Cu2SnBr6, neutral Sn_Cu in a sheet, 36-atom host supercell by hybrid DFT (HSE06) => electron affinity χ 5.40 eV
HfSTe in No. 156, 2D sheet, 1-layer by TM => electron affinity χ 4.63 eV
RbSnInCl6 in P312, (11-20) surface, 7.0 Å film by HISS => electron affinity χ 2.75 eV
Cd3ZnS3Te(11-20) surface in No. 156, 10.3 Å thick by HISS => electron affinity χ 3.68 eV
SrH4N2 in I41/amd, (110) surface, 7.7 Å film by DFT (LDA) => electron affinity χ 1.85 eV
pyrite-type lead dioxide(001) surface in No. 205, 5.4 Å thick by DFT (r2SCAN) => electron affinity χ 6.80 eV
Cr2Ag2SbS6 in C2/m, (010) surface, 16.1 Å film by DFT (LDA) => electron affinity χ 4.81 eV
Sn3Ge4(001) surface in No. 12, H-passivated thin film, t = 12.8 Å by DFT-PBEsol => electron affinity χ 4.03 eV
NaTaBr6 in C2/m, sheet, 2 layers by HSE06+D3 => electron affinity χ 4.73 eV
ordered HgS0.5Te0.5(110) surface in No. 122, 6.6 Å thick by N12-SX => electron affinity χ 3.93 eV
InHBr(010) surface in No. 12, 13.1 Å thick by DFT (LDA) => electron affinity χ 3.56 eV
2H-YCuO2 in P63/mmc, (11-20) surface, 5.3 Å film by HISS => electron affinity χ 1.42 eV
Si2GeSn in Fmm2, (010) surface, 14.5 Å film, hydrogen-capped by HISS => electron affinity χ 3.62 eV
Mg2MnI6 in No. 162, 2D sheet, 1-layer by DFT (r2SCAN) => electron affinity χ 3.42 eV
gallium antimonide (GaSb) in No. 136, (001) facet, 4.3 Å thick by DFT-PBEsol => electron affinity χ 3.97 eV [experiment: GaSb (zinc blende, F-43m): electron affinity 4.06 eV]
Ag2InGaTe4(100) surface in No. 121, 6.3 Å thick by HISS => electron affinity χ 3.62 eV